Simulation summary

bare Ru(0001), tetrakis(dimethylamido)hafnium adsorbed on a full inhibitor layer of iodoethane (bound by EtI → C2H4* + I* + ½ H2; 2.5 per nm²), less one molecule per cell,, 1.57 nm² cell, gas at 10 Pa by transition-state theory on optB88-vdW//r2SCAN+rVV10 (remark: not checked against measurements; the inhibitors move aside, over an unknown barrier; with estimated vibrations) => log10 of the equilibrium fractional coverage by the intact molecule, ignoring reactions (250 °C) -10.8
amorphous Si3N4 with 4.3 NH2 and 4.3 NH per nm², MoO2Cl2 adsorbed on a full inhibitor layer of butyltrihydroxysilane (bound by Si(nBu)(OH)3 + NH2* → SiC4H11O3* + NH3; 3.4 per nm²), 1.16 nm² cell, gas at 10 Pa by transition-state theory on rev-vdW-DF2//r2SCAN+rVV10 (remark: not checked against measurements; one patch of a glass that a learned potential made; the slab has a lower form; with estimated vibrations) => log10 of the equilibrium fractional coverage by the intact molecule, ignoring reactions (400 °C) -11.4
amorphous SiO$_2$ film surface with an areal OH density of 4.1/nm², bis(ethylcyclopentadienyl)ruthenium adsorbed on a full inhibitor layer of (dimethylamino)trimethylsilane (bound by SiMe3(NMe2) + H* → SiC3H9* + C2H7N; 2.8 per nm²), supercell area 1.45 nm², p$_{gas}$ = 10 Pa by transition-state theory on rev-vdW-DF2//r2SCAN+rVV10 (remark: not checked against measurements; one patch of a glass that a learned potential made; the slab has a lower form; with estimated vibrations) => log10 of the equilibrium fractional coverage by the intact molecule, ignoring reactions (250 °C) -9.8
amorphous TiO$_2$ film surface with an areal OH density of 4.1/nm², bis(cyclopentadienyl)ruthenium adsorbed, supercell area 1.46 nm², p$_{gas}$ = 10 Pa by transition-state theory on HSE06-D3(BJ)//r2SCAN+rVV10 (remark: not checked against measurements; one patch of a glass that a learned potential made) => log10 of the equilibrium fractional coverage by the intact molecule, ignoring reactions (250 °C) -1.5
clean amorphous Al$_2$O$_3$, HfCl4 adsorbed on a full inhibitor layer of (dimethylamino)trimethylsilane (bound by SiMe3(NMe2) → SiC4H12N* + CH3*; 0.9 per nm²), supercell area 1.11 nm², p$_{gas}$ = 10 Pa by transition-state theory on HSE06-D3(BJ)//r2SCAN+rVV10 (remark: not checked against measurements; one patch of a glass that a learned potential made; with estimated vibrations) => log10 of the equilibrium fractional coverage by the intact molecule, ignoring reactions (250 °C) 0.0
bare W(110), HfCl4 adsorbed on a full inhibitor layer of butanal (bound by butanal → C4H7O* + ½ H2; 4.0 per nm²), less one molecule per cell,, 1.48 nm² cell, gas at 10 Pa by transition-state theory on r2SCAN+rVV10 (remark: not checked against measurements; with estimated vibrations) => log10 of the equilibrium fractional coverage by the intact molecule, ignoring reactions (250 °C) 0.0
clean Cu(111), tetrakis(dimethylamido)hafnium adsorbed on a full inhibitor layer of 2,2,6,6-tetramethyl-3,5-heptanedione (enol) (bound by Hthd → C11H19O2* + ½ H2; 1.3 per nm²), supercell area 1.48 nm², p$_{gas}$ = 10 Pa by transition-state theory on r2SCAN+rVV10 (remark: not checked against measurements; the inhibitors move aside, over an unknown barrier; with estimated vibrations) => log10 of the equilibrium fractional coverage by the intact molecule, ignoring reactions (250 °C) -6.3
bare amorphous HfO2, tetrakis(dimethylamido)hafnium adsorbed, 1.19 nm² cell, gas at 10 Pa by transition-state theory on HSE06-D3(BJ)//r2SCAN+rVV10 (remark: not checked against measurements; one patch of a glass that a learned potential made; the adsorbed molecule has a nearly broken bond) => log10 of the equilibrium fractional coverage by the intact molecule, ignoring reactions (250 °C) 0.0
bare (100) face of TiN, MoCl5 adsorbed on a full inhibitor layer of trichloro(propyl)silane (bound by Si(nPr)Cl3 → SiC3H7Cl2* + Cl*; 1.7 per nm²), supercell area 1.78 nm², p$_{gas}$ = 10 Pa by transition-state theory on r2SCAN+rVV10 (remark: not checked against measurements; with estimated vibrations) => log10 of the equilibrium fractional coverage by the intact molecule, ignoring reactions (400 °C) 0.0
hydroxylated m-ZrO$_2$(-111) with 4.5 bridging OH/nm², tetrakis(dimethylamido)hafnium adsorbed on a full inhibitor layer of butanal (bound by butanal + H* → C4H9O*; 3.0 per nm²), supercell area 1.33 nm², p$_{gas}$ = 10 Pa by transition-state theory on rev-vdW-DF2//r2SCAN+rVV10 (remark: not checked against measurements; with estimated vibrations) => log10 of the equilibrium fractional coverage by the intact molecule, ignoring reactions (250 °C) -9.7
clean Mo(110), MoCl5 adsorbed on a full inhibitor layer of acetylacetone (enol) (bound by Hacac → C5H7O2* + ½ H2; 3.3 per nm²), supercell area 1.54 nm², p$_{gas}$ = 10 Pa by transition-state theory on optB88-vdW//r2SCAN+rVV10 (remark: not checked against measurements; each molecule is taken to wait as the bound ion; the adsorbed precursor is ionized, so this holds only at about one per cell; with estimated vibrations) => log10 of the equilibrium fractional coverage by the intact molecule, ignoring reactions (400 °C) -1.1
bare TiSi$_2$ (C54) (001), tetrakis(dimethylamido)hafnium adsorbed, supercell area 1.57 nm², p$_{gas}$ = 10 Pa by transition-state theory on r2SCAN+rVV10 (remark: not checked against measurements; the slab has a lower form) => log10 of the equilibrium fractional coverage by the intact molecule, ignoring reactions (250 °C) 0.0